Simulation summary

An O atom (bonded to 1 In and 2 Zn; 3.29 Å from the defect) at an O vacancy (charge 0; the missing O was bonded to 2 Ga and 2 Zn; nearest metals Ga at 1.2 Å, Zn at 1.8 Å, Zn at 1.9 Å, Ga at 2.6 Å and Ga at 2.9 Å) in low-density amorphous InGaZnO$_4$ (5.53 g/cm³) was studied in LAK on r2SCAN geometries (remark: such values missed their lab check; a learned potential made the glass), where its ¹⁷O quadrupolar coupling constant C_Q equals 4.42 MHz.

A Hf-site vacancy (VHf) in monoclinic hafnia (charge -1, spin 1/2, about C1 symmetry, nucleus: Hf with 7 O at 1.91 to 2.73 Å, 2.73 Å from the atom with the most spin) was studied in DD-PBE0 on HSE06 geometries (remark: the state is in doubt), where its spin density integrated over the atom's Voronoi cell equals -0.004 electrons.

Within transition-state theory on rev-vdW-DF2//r2SCAN+rVV10, the reaction Ru(PhEt)(Et-chd) → Ru(PhEt)* + Et-chd* (Ru(PhEt)(Et-chd) = (1-ethyl-1,4-cyclohexadiene)(ethylbenzene)ruthenium) at a full inhibitor layer of butanethiol (bound by BuSH → C4H9S* + ½ H2; 5.7 per nm²), less one molecule per cell, on bare Ru(0001) (1.57 nm² cell, gas at 10 Pa) (remark: not checked against measurements; from a constrained structure, not a true saddle; with estimated vibrations) is found to have an Arrhenius parameter E$_a$ for the rate constant from the adsorbed state at 250 °C of 5.26 eV, a log10 of the forward rate constant from the adsorbed state (s⁻¹) at 250 °C of -35.6 and a log10 of the reactive sticking coefficient at 250 °C of -48.9.

Within PBE0-D3(BJ) on r2SCAN+rVV10 geometries, the reaction Si-O + CH3OH → Si-OCH3 + H-O of one molecule with one Si-O bond in a-SiO$_2$ (one typical bond, r = 1.61 Å, θ(Si–O–Si) = 158°, nearest neighbors of attacked Si: 4 O, of leaving O: 2 Si) (remark: barely checked against measurements; a learned potential made the glass; probably about 0.2 eV too low, to judge by coupled cluster on molecules) is found to have a barrier height ΔE‡ relative to the infinitely separated molecule and glass of 1.35 eV and an activation energy E$_a$ from the lowest-energy pre-reaction state at the bond of 1.61 eV.

The removal of one surface atom as SiF2(g) on silicon (111), monolayer chlorine-terminated (one Cl per top Si atom), after 7.8 Cl per nm² are replaced by fluorine (1.15 nm² supercell) was studied in HSE06//r2SCAN+rVV10 (remark: not checked against measurements; an upper bound), where its removal energy of the most easily removed site found, with surface species providing any ligands equals 5.09 eV.

Ni substituting for one Al atom in the first atomic layer of Al-terminated γ-TiAl(110) (orientation given in four-atom-cell notation) was studied in r2SCAN+rVV10 on rescaled rev-vdW-DF2 geometries (remark: the same calculation in rev-vdW-DF2 missed its lab check on pure metals; the slab may have a lower magnetic state), where its energy change on replacing one Al with Ni (solid Al and ferromagnetic solid Ni reservoirs) equals 0.57 eV and its seg. energy (ref. like site at depth 5.5 Å, negative favors this site) equals -0.01 eV.